Calculated properties

CoGe3Sr (space group Cmmm, no. 65); DFT (r2SCAN); formation energy per atom -0.30 eV per atom
Ag2Ca8Pt (space group Cm, no. 8); DFT (r2SCAN); ρλ figure of merit along the worst transport axis 34.6 ×10⁻¹⁶ Ω m²
YPd4As2 (space group P42/mnm); DFT (r2SCAN); mean Bader atomic volume of yttrium 15.7 Å3; mean Bader atomic volume of palladium 16.9 Å3; mean Bader atomic volume of arsenic 18.2 Å3
NbRh (space group Pmma, no. 51); DFT (r2SCAN); spectral extent of optical hyperbolicity 0.00 eV; interband ε2 averaged over 800–2500 nm 43
InMgSn2 (space group Cmcm, no. 63); DFT (r2SCAN); mean atomic volume 26.6 Å³ per atom
CaYTe2 (space group R-3m); r2SCAN+rVV10; density of electronic states at εF 0.42 per eV per atom
NaMoP2O7 (space group P21/c); r2SCAN+U; unsigned quadrupole coupling constant (QCC) of Mo 0.354 MHz; maximum molybdenum nuclear quadrupole resonance (NQR) frequency 0.101 MHz
SbSe3Sn (space group P21/m, no. 11), Sn-119 Moessbauer spectrometry; r2SCAN+rVV10; isomer shift (IS) at the Sn site relative to CaSnO3 or SnO2 2.72 mm/s; Sn quadrupole splitting -0.10 mm/s; Vzz at the Sn nucleus 1.11 ×10²¹ V/m²; electric field gradient asymmetry η at the tin nucleus 0.50
Bi4Ca2Ga (space group I4/mmm, no. 139); r2SCAN+rVV10; unsigned quadrupole coupling constant (QCC) of Ga 11.2 MHz; maximum gallium nuclear quadrupole resonance (NQR) frequency 5.59 MHz; Vzz at the Bi nucleus -68.4 ×10²¹ V/m²; electric field gradient asymmetry η at the bismuth nucleus 0.69; unsigned quadrupole coupling constant (QCC) of Bi 698 MHz; maximum bismuth nuclear quadrupole resonance (NQR) frequency 112 MHz
T′-phase neodymium cuprate; DFT (r2SCAN); total magnetization excluding 4f moments 0.00 μB per formula unit
As2MgRa2 (space group Ibam, no. 72); r2SCAN+rVV10; distance to the convex hull 0.0 meV/atom; cohesion energy 3.42 eV per atom; mass density 6.15 g cm⁻³; formation energy with SOC -1.166 eV per atom
YIn (space group Cmcm); DFT (r2SCAN); log-log slope of magnetic moment versus volume -0.47; bulk modulus 61.0 GPa
C10H16Cu3N10Zn (space group P-1, no. 2); r2SCAN+rVV10; elastic shear modulus 8.3 GPa; Young's modulus 22.0 GPa; Poisson ratio (ν) 0.33; mass density 2.15 g cm⁻³; bulk modulus 18.1 GPa; AU 1.5
Ge3Ru2Tb3 (space group Cmcm, no. 63); DFT (r2SCAN); interband contribution to ε2 at 0.5 eV 18; interband contribution to ε2 at 0.75 eV 28; interband contribution to ε2 at 1 eV 32; interband contribution to ε2 at 1.25 eV 26; interband contribution to ε2 at 1.5 eV 22; interband contribution to ε2 at 2 eV 14
C11H13BrO3 (space group C2, no. 5); r2SCAN+SOC; valence-band spin-splitting energy 0.00 meV; conduction-band spin splitting 0.00 meV
Co5Fe3 (space group P4/mmm, no. 123); DFT (r2SCAN); Co–Co nearest-neighbor distance 2.44 Å; dNN(Fe–Co) 2.45 Å